First-principles data

When Be₂AgGaSe₄ (space group I4̄2m, No. 121) is calculated with DFT-HSE06, the density is 5.111 g/cm³, the mean distance to the nearest neighbour is 2.333 Å, the lattice constant a is 5.497 Å, the lattice constant c is 11.00 Å and the mean distance from the Ag site to its 4 nearest neighbours is 2.577 Å.